Ir(211) with adsorbed Ir(CH2CHCH2)
functional: rev-vdW-DF2
shortest bond from adsorbate Ir to surface Ir: 2.55 Å
nearest-neighbour C_ads–Ir_surf distance: 2.13 Å
longest Ir-C bond length in the adsorbate: 2.17 Å
longest C-H bond length in the adsorbate: 1.10 Å
longest intra-adsorbate C-C bond length: 1.48 Å